Simulation summary

monoclinic RbFeTe$_2$ (C2/c) | GGA-PBE (remark: doubtful: the gap is so narrow that the bands may be inverted) | CBM effective mass 2.58 m₀
tetragonal Sn$_2$STe (P4/mmm) | GGA-PBE | calculated density 5.624 g/cm3 | mean nearest-neighbor separation 3.083 Å | lattice parameter a 4.360 Å | unit cell dimension c 6.169 Å | ⟨d$_{NN}$⟩ (Sn site, 6-fold coordination) 3.083 Å
FeGa3 (P42/mnm), +1.2% biaxial strain in the (001) plane | PET-OMat-S (machine-learned potential) | energy relative to the unstrained structure 2.524 meV/atom | mean biaxial stress (tension positive) 2.081 GPa
HfTaN2 (P4/mmm) | GGA-PBE | V/N 11 Å^3/atom
monoclinic BiSbSe$_3$ (C2/m) | HSE (remark: doubtful: the step to a band edge, which was taken from another method's bands, may not hold here) | computed smallest direct gap 0.524 eV
tetragonal SrCaTi$_2$O$_6$ (P4/mmm) | GGA-PBE | formation energy from the elements -3.1 eV per atom
monoclinic Ga$_3$B$_3$N$_5$As (Cm), +2.4% uniaxial strain along [100] | SevenNet-l3i5+D3(BJ) (machine-learned potential) | energy relative to the unstrained structure 1.612 meV/atom | axial stress under uniaxial loading (tensile positive) 1.921 GPa
tetragonal HfWO$_4$ (P4/mmm), -0.75% uniaxial strain along [001] | WC | density of states within about 0.2 eV of the Fermi energy 0.644 states/eV per atom
15R-carborundum, +0.5% biaxial strain in the (0001) plane | GGA-PBEsol | computed smallest direct gap 3.143 eV; vs experiment: unstrained SiC (3C, F-43m): smallest direct gap = 6.0 eV (298 K)
Pb2SnHf3O9 (P-3m1) | revTPSS (remark: doubtful: it includes the strain energy of another functional's geometry) | formation energy from the elements -2.5 eV per atom
orthorhombic In$_5$Sc$_3$N$_8$ (Cmm2) | GGA-PBEsol | CBM effective mass 0.20 m₀
monoclinic WMoO$_6$ (Pc) | HSE06@PBE | computed bandgap 3.4 eV